the gas-phase reaction Nb(CH3O)5 → NbO(CH3O)4 + CH3 was studied in optB88-vdW//PBE0-D3(BJ) (remark: not checked against measurements), where its reaction enthalpy at 298 K equals 345.9 kJ/mol. gaseous ScCp (name: (cyclopentadienyl)scandium) was studied in PBE0-D3(BJ)//ωB97X-D3(BJ) (remark: the singlet is spin-contaminated, so the true gap is probably about twice this), where its electronic energy of the singlet relative to the triplet equals 0.22 eV. An oxygen–aluminum divacancy (Va_O–Va_Al) in θ-Al₂O₃ [C2/m, #12] (charge +2, spin 3/2, on the Al site with 4 O at a mean 1.77 Å and the O site with 3 Al at a mean 1.83 Å, about Cs symmetry, nucleus: O with 3 Al at 1.79 to 1.94 Å, 4.77 Å from the atom with the most spin, mean of 2 alike) was studied in HSE06 (remark: the ground state is unsure), where its net p spin on the atom (in its PAW sphere) equals 0.386 electrons. The reaction Cl* + H* → HCl(g) (recombinative desorption) at neighbouring atoms of two dimers in one row (Ge-Cl and Ge-H) on otherwise H-covered Ge(001)-2×1, strained by −3.0% in its plane (2.41 nm² cell) was studied in transition-state theory on RPBE//r2SCAN+rVV10 (remark: r2SCAN+rVV10 missed its lab check on barriers; a lower path may exist; the products lie above the transition state; the saddle may be that of another motion), where its log10 of the rate constant of crossing the barrier in s⁻¹ (300 °C) equals 0.0, its log10 of the rate constant of crossing the barrier in s⁻¹ (400 °C) equals 2.2 and its log10 of the rate constant of crossing the barrier in s⁻¹ (500 °C) equals 3.8. Within dielectric-dependent range-separated hybrid r2SCAN, monolayer penta-PdSe₂ (free-standing) containing P_Se (remark: such values missed their lab check) is found to have a transition level above valence band (+1/0) of 0.49 eV, a transition level below conduction band (+1/0) of 2.31 eV, a transition level relative to the vacuum level (+1/0) of -5.81 eV, a transition level above valence band (0/-1) of 1.91 eV, a transition level below conduction band (0/-1) of 0.89 eV and a transition level relative to the vacuum level (0/-1) of -4.39 eV. Within HSE06 ΔSCF, an O atom (bonded to 2 Si at 1.60 to 1.67 Å with an angle of 148°; 3.4 Å from the defect's centre; 1.6 Å into the amorphous SiO2 from the interface at the C face (000-1) of 4H-SiC) at interstitial C (charge -1; spin moment 1 μB; 0.4 Å into the amorphous SiO2 from the interface at the C face (000-1) of 4H-SiC) in a stack of polar-face SiO₂/4H-SiC interface model 3 (remark: atoms' shifts narrowly missed their lab check; one small model of the interface; the mean of any spin-split line; a lower structure may be missing) is found to have a core-level O 1s binding-energy shift (relative to the mean line inside the amorphous SiO2 without the defect) of -1.91 eV. Within r2SCAN-D4//PBE0-D3(BJ), the gas-phase reaction Al(C2H5)2(dmap) → Al(CH3N(CH2)CH2CH(CH3)O)(C2H5) + C2H6 (dmap: 1-dimethylamino-2-propoxide) (remark: not checked against measurements) is found to have a reaction enthalpy at 298 K of 92.7 kJ/mol. Within PBEsol, MgO:Be (rock salt, 4 Be_Mg in 16 f.u.) (one quasi-random cell, (001) film clamped to the lattice of NbN, space group P1, pseudocubic axes a ≤ b, single domain at 0 K and fixed strain) (remark: not checked against measurements; the rock-salt cell is far from its ideal form; r2SCAN+rVV10 misses the rise in permittivity seen in real (Be,Mg)O films) is found to have a permittivity between fields of ±1 MV/cm (normal to the film) of 10.2, a polarization induced by 1 MV/cm (normal to the film, in the stiffer sense) of 0.81 μC/cm² and an energy density stored at 1 MV/cm (normal to the film, in the stiffer sense) of 0.40 J/cm³. Within r2SCAN+rVV10, In-doped layered hexagonal Ga₀.₇₅Sc₀.₂₅N (4.17% of cation sites, layers held flat) (zero stress, one Ga₃₄Sc₁₂In₂N₄₈ special quasirandom structure (SQS)) (remark: not checked against measurements) is found to have an energy relative to the wurtzite phase of 266.1 meV per formula unit. A Zn atom (bonded to 4 O; to 5 O without the defect; 2.56 Å from the defect) at an O vacancy holding one H (charge -1; as H on metal; the missing O was bonded to 1 In and 3 Zn; nearest metals Zn at 1.7 Å, Zn at 1.9 Å, Zn at 2.6 Å, In at 3.1 Å and Ga at 3.3 Å) in a-InGaZnO₄ was studied in r2SCAN (remark: not checked against measurements; a learned potential made the glass; metals trap two of the electrons, and in HSE06 such forms are almost never as stable as charge +1; without the cell's charged background, about 0.2 eV higher per unit of positive charge; with the core hole its sign may differ), where its initial-state Zn 1s binding-energy shift (relative to its element's mean in the defect-free film) equals 0.34 eV and its initial-state Zn 1s binding-energy shift (relative to the same atom without the defect) equals 0.36 eV. Disorder due to antisite defects in orthorhombic RhSi [Pnma, #62] (long-range order parameter S = 0.90, with 1 fully ordered and 0 fully disordered, static lattice, directionally averaged) was studied in r2SCAN + Kubo-Greenwood on PBEsol geometries (remark: not checked against measurements; the host has few or slow carriers, so it may be off severalfold; a cell changed shape, which a film might not allow), where its residual resistivity equals 250 μΩ cm. Within ωB97M-V/SMD//B3LYP-D4, the fourth transition state in the aqueous cleavage of the Ge-O bond of Ge(OH)F2-OGe(OH)3 (a cluster model of GeO2) by HF with H3O⁺ (3 further explicit waters, etchant at 1 mol/L, its parts already together, associative path; at this point: Ge-O breaks and H transfer) is found to have a Ge-O Wiberg bond order (bond to the leaving group) of 0.06, an intrinsic atomic orbital charge on the central Ge of 1.86 e and an intrinsic atomic orbital charge on the leaving O of -0.83 e. Within LAK on r2SCAN geometries, an In atom (bonded to 6 O; 3.12 Å from the defect) at interstitial H (charge +1; as a hydroxyl; nearest metals Ga at 2.3 Å, Zn at 2.5 Å, In at 2.7 Å, Ga at 2.7 Å and Zn at 2.8 Å) in amorphous In-Ga-Zn-O (In:Ga:Zn = 2:1:1) (remark: such values missed their lab check, which had only other elements; a learned potential made the glass) is found to have a quadrupole coupling C_Q of ¹¹⁵In of -176 MHz. The initial uptake of bis(tert-butylimido)bis(dimethylamido)molybdenum after the inhibitor 3-hexyne (100 Pa; a full layer wherever it stays) on adsorbate-free TiN(100) paired with non-crystalline Al₂O₃ bearing 7.2 OH per square nanometre (gas-phase precursor at a pressure of 10 Pa) was studied in transition-state theory on rev-vdW-DF2//r2SCAN+rVV10 (no better than guessing on published processes) (remark: this method missed its lab check on sticking probabilities; first steps on ideal surfaces, not a film's selectivity; one patch of a glass that a learned potential made; the slab has a lower form; this approach missed its lab check on selectivity; uptake on TiN(100) is rough), where its log10 of the uptake rate on TiN(100) over that on Al2O3 (150 °C) equals 0.2. Within r2SCAN ΔSCF on r2SCAN+rVV10 geometries, an N atom (in C6H18N3Sn; bonded to 2 C and Sn; one of 3 alike) of reacted Sn(NMe2)4 (split into C6H18N3Sn (on Ge) and C2H6N (on Si)) on Si0.5Ge0.5(100)-(2×1), with one H on each dimer atom (coverage 0.82 per nm²) (remark: not checked against measurements; one random arrangement of the alloy; other products may be lower) is found to have a core-level N 1s binding-energy shift (relative to N bonded to 2 C and Sn in gaseous Sn(NMe2)4) of -1.09 eV, an initial-state part of the N 1s shift (relative to N bonded to 2 C and Sn in gaseous Sn(NMe2)4) of 0.30 eV and a final-state (screening) part of the N 1s shift (relative to N bonded to 2 C and Sn in gaseous Sn(NMe2)4) of -1.39 eV. Within LDA, cation–anion codoped Pca2₁ Hf₀.₅Zr₀.₅O₂ (V on 12.5% of cation sites, N on 6.25% of anion sites) (unstressed, one Hf₁₄Zr₁₄V₄O₆₀N₄ special quasi-random structure, single-domain, long axis labelled 1, positive 3 along the polarization relative to the fluorite parent phase) (remark: not checked against measurements) is found to have a piezoelectric constant d33,f of a clamped film (along c) of -5.94 pm/V.